Computed values

[DFT-r2SCAN] Ag1 Cu2 P1 S4 in Pmn2_1, under uniaxial strain of +2.4% in the [010] direction, other dimensions fixed (remark: without LO-TO splitting): top zone-centre optical mode = 490 cm-1
[DFT-r2SCAN] In5 P1 Sb4 in R3m, +3% biaxial strain parallel to (0001), zero out-of-plane strain (remark: without LO-TO splitting): top zone-centre optical mode = 284 cm-1
[DFT-r2SCAN] Ga1 O2 P1 Se2 in P1 (remark: without LO-TO splitting): top zone-centre optical mode = 1019 cm-1
[DFT-HSE06] Au1 Mg1 Pt1 Sc1 in F-43m, constrained to the MgScPtCu lattice (remark: without LO-TO splitting): top zone-centre optical mode = 296 cm-1
[MACE-MPA-0 (machine-learned potential)] Mn1 O6 Pd2 Pt1 in Cmmm (remark: without LO-TO splitting): top zone-centre optical mode = 616 cm-1
[MACE-MPA-0 (machine-learned potential)] K1 Na1 S1 Se1 in P3m1 (remark: without LO-TO splitting): top zone-centre optical mode = 264 cm-1
[DFT-PBEsol] Ag1 Cs1 Mg1 S2 in Cmme (remark: without LO-TO splitting): top zone-centre optical mode = 382 cm-1
[DFT-PBEsol] Mg6 O8 Ti1 in Fm-3m (remark: without LO-TO splitting): top zone-centre optical mode = 650 cm-1